## TlCdBr3 [Pnma], (001) surface, 22.8 Å film
HISS results
calculated VBM–CBM gap: 3.95 eV